Calculated properties

We ran r²SCAN on ZnNiLaCa (space group Amm2) and found that its mean Bader effective charge QB of Ca is 1.29 e, its mean Bader effective charge QB of La is 1.10 e, its mean Bader effective charge QB of Ni is -1.31 e and its mean Bader effective charge QB of Zn is -1.08 e. When C₂H₁₈N₈O₈P₂ (space group P-1) is calculated with r2SCAN+rVV10, the valence-band separation Ev1 − Ev2 is 0.37 eV. We ran HSE on Mg₃Li₂GeSi (space group R3m) and found that its calculated band gap is 0.37 eV. When Zr2TiNi (space group P4mm) is calculated with r²SCAN, the bulk elastic modulus is 118 GPa.